a free-standing (101) film of 5 cation layers cut from tetragonal (P42/nmc) Hf0.5Zr0.5O2, indexed on a 3.6 × 3.6 × 5.2 Å cell, Hf and Zr in alternate planes, with 1 NH3 taken up on each face per 45 Å² cell
functional: one-shot HSE06 on r2SCAN+rVV10 orbitals and geometries
remark: not checked against measurements; it may have no barrier to the lower form; sensitive to the arrangement of H; only metastable
change in ionisation energy from the bare film (from the bulk band edge, mean of both faces): -1.44 eV

a free-standing (001) film of 6 cation layers cut from brookite (Pbca) TiO2, indexed on a 9.2 × 5.4 × 5.1 Å cell, with 5 HF taken up on each face per 50 Å² cell
functional: one-shot HSE06 on r2SCAN+rVV10 orbitals and geometries
remark: not checked against measurements; some molecules are loosely bound and turn easily; sensitive to the arrangement of H
change in ionisation energy from the bare film (from the bulk band edge, mean of both faces): 0.23 eV

unsupported 8-cation-layer (110) slab cleaved from ferroelectric o-ZrO2 (Pca21), c-axis polarization, NH-for-O substitution on both sides of the slab (1 per side, cell area 37 Å²)
functional: one-shot HSE06 on r2SCAN+rVV10 orbitals and geometries
remark: not checked against measurements; sensitive to the arrangement of H
change in ionisation energy from the bare film (from the bulk band edge, mean of both faces): -0.08 eV

freestanding (010)-oriented monoclinic HfO2 (P21/c) thin film with a thickness of 6 cation layers, 1 H2O adsorbed on each surface per 26 Å² cell
functional: one-shot HSE06 on r2SCAN+rVV10 orbitals and geometries
remark: not checked against measurements; sensitive to the arrangement of H
change in ionisation energy from the bare film (from the bulk band edge, mean of both faces): -1.30 eV

freestanding (11-20)-oriented film of wurtzite GaN (P63mc, 10 cation layers thick), 1 HCl adsorbed on each surface per 29 Å² cell
functional: one-shot HSE06 on r2SCAN+rVV10 orbitals and geometries
remark: not checked against measurements; sensitive to the arrangement of H
change in ionisation energy from the bare film (from the bulk band edge, mean of both faces): 1.12 eV

8-cation-layer α-Al2O3(0001) slab (corundum, R-3c) in vacuum, indices for (a, b, c) = (4.8, 4.8, 13.0) Å, substitutional NH on O sites, 1 per 20 Å² on each side
functional: one-shot HSE06 on r2SCAN+rVV10 orbitals and geometries
remark: not checked against measurements; sensitive to the arrangement of H
change in ionisation energy from the bare film (from the bulk band edge, mean of both faces): -0.40 eV

freestanding (11-20)-oriented film of wurtzite AlN (P63mc, 10 cation layers thick), 1 H2O adsorbed on each surface per 27 Å² cell
functional: one-shot HSE06 on r2SCAN+rVV10 orbitals and geometries
remark: not checked against measurements; sensitive to the arrangement of H
change in ionisation energy from the bare film (from the bulk band edge, mean of both faces): 0.15 eV